Calculated properties

formula & symmetry & system & functional & remark & result \\
\hline
LaNi$_{4}$Cu & F$\bar{4}$3m & substitutional cobalt on the copper site, 1 out of 4 & HSE06 & - & DOS near E$_{F}$ (about ±0.4 eV) 0.397 states/eV per atom; spin polarization near the Fermi level -59.15 %; total magnetization of the cell 8.29 μ_B; largest atomic spin magnetic moment 1.932 μ_B \\
SrYAgSe$_{3}$ & Cmcm & - & PBEsol & - & calculated widest DOS gap near the Fermi level E$_{F}$ 1.257 eV; calculated electronic gap between occupied and empty levels 1.257 eV \\
TaW$_{3}$S$_{2}$Se$_{6}$ & P$\bar{6}$m2 & substitutional phosphorus on the selenium site (site 1 of 3), 1 out of 18 & PET-OMAD-S (machine-learned potential) & doubtful: it includes the strain energy of another functional's geometry & energy of substitution 1.30 eV \\
Ag$_{5}$In$_{3}$ & P3m1 & substitutional platinum on the silver site (site 3 of 5), 1 out of 20 & r2SCAN & - & a-axis lattice constant 3.104 angstrom; lattice constant c 19.14 angstrom; average bond length at the dopant site (12 nearest neighbors) 2.956 angstrom; ΔV$_{atom}$/V$_{atom}$ -0.422 % \\
FeNi$_{5}$P & P4/mmm & neutral phosphorus on the nickel site (11-fold site), 28-atom cell, chemical potentials of the pure elements & PBEsol & - & E$_{form}$ 0.63 eV \\
Cs$_{4}$KCuO$_{2}$Se & P4/mmm & substitutional bromine on the selenium site, 1 out of 4 & HSE06 & doubtful & total magnetization of the cell 1 μ_B \\
Sr2MgAu & P4/mmm & (110) surface, 10.8 Å film & r2SCAN+SOC & doubtful: it includes the strain energy of another functional's geometry & surface energy per unit area 0.52 J/m^2 \\
MoCo$_{2}$Si$_{3}$ & R3m & - & MACE-MPA-0 (machine-learned potential) & - & average volume per atom 13.8 Å³/atom \\
LaY4Ag & P4/mmm & - & MACE-MPA-0 (machine-learned potential) & - & lowest q = 0 optical phonon frequency ν$_{opt}$ (minus sign if imaginary) 47.27 1/cm \\
HfTaSe$_{2}$Te$_{2}$ & C2/m & nanosheet, layer count 1 & r2SCAN+D3(BJ)-ATM & doubtful & work function 4.79 eV \\
Li$_{3}$TbBi$_{2}$ & P$\bar{3}$m1 & (11$\bar{2}$0) slab, 9.2 Å thin film & PBEsol & - & surface energy per unit area 0.73 J/m^2 \\
AgIn3Sn2S8 & R3m & Br substituting for S (next to 1 Ag, 2 In and 1 Sn), 1 in 16 & PBEsol & - & energy of substitution -0.53 eV \\
BaTa$_{2}$Se$_{2}$S$_{4}$ & Cm & - & PET-MAD-S 1.6 (machine-learned potential) & - & average volume per atom 27.9 Å³/atom \\
Mn$_{3}$Si & Fm$\bar{3}$m & substitutional gold on the silicon site, 1 out of 8 & PBEsol+DMFT & - & long-time d-shell moment in the paramagnet (maximum over sites) 2.229 μ_B; largest instantaneous d-shell moment m$_{inst}$ 2.730 μ_B \\
SnS$_{2}$ & Fd$\bar{3}$m & - & PET-OMat-S+D3(BJ) (machine-learned potential) & - & average volume per atom 23.0 Å³/atom \\
Ba$_{3}$SiGe$_{2}$O$_{9}$ & R$\bar{3}$m & - & PBEsol & - & C33 336.7 GPa; C44 56.19 GPa; highest zone-center phonon frequency of the computed cell 753.6 1/cm; E$_{mix}$ (ref. BaSiO$_{3}$ and BaGeO$_{3}$, both R$\bar{3}$m) -17.84 meV per atom; isotropic Poisson ratio (VRH) 0.256; longitudinal wave velocity of the polycrystalline aggregate 5.997 km/s \\
Rb$_{2}$TeBr$_{6}$ & I4/m & (101) slab, 18.6 Å thin film & LDA & - & ionization potential (IP) 6.34 eV \\
Al$_{2}$Ga$_{2}$N$_{3}$P & Pm & - & SevenNet-l3i5 (machine-learned potential) & - & shear modulus (VRH average) 58.16 GPa; Young's modulus (Voigt–Reuss–Hill average) 151.0 GPa; highest zone-center phonon frequency of the computed cell 667.1 1/cm; E$_{mix}$ (ref. Al$_{4}$N$_{3}$P and Ga$_{4}$N$_{3}$P, both Pm) 3.414 meV per atom; isotropic Poisson ratio (VRH) 0.298; Vickers hardness (empirical model) 8.783 GPa \\
L12 Ni3Ge & Pm-3m & Sb substituting for Ni, 4.17% Sb & HSE06 & - & DOS near E$_{F}$ (about ±0.4 eV) 0.386 states/eV per atom \\
Pb$_{2}$AsI & R3m & neutral iodine-site vacancy, 28-atom cell, chemical potentials of the pure elements & HSE06 & doubtful: it includes the strain energy of another functional's geometry & E$_{form}$ 2.09 eV \\
Hg$_{3}$ZnTe$_{4}$ & R3m & (11$\bar{2}$0) slab, 9.1 Å thin film & N12 & - & calculated direct gap E$_{g}$,dir 0.919 eV \\
Sn2Ge5 & P1 & neutral Sn vacancy (site 2 of 4), 28-atom cell, Sn-rich & r2SCAN & - & E$_{form}$ 2.62 eV \\
Mg$_{2}$Pt$_{9}$Sb & P4/mmm & - & r2SCAN & - & DOS near E$_{F}$ (about ±0.4 eV) 0.586 states/eV per atom \\
LaAg$_{8}$Te$_{6}$ & R$\bar{3}$ & (11$\bar{2}$0) slab, 7.6 Å thin film & HSE06 & - & DOS near E$_{F}$ (about ±0.2 eV) 0.290 states/eV per atom \\